When ReB3 (space group R-3m) is calculated with PBEsol, the volume is 9 Å³/atom.
We ran mBEEF on the zirconium rhodium aluminum germanide Zr3RhAl3Ge2 (space group P-62m, no. 189) and found that its volume is 17 Å³/atom.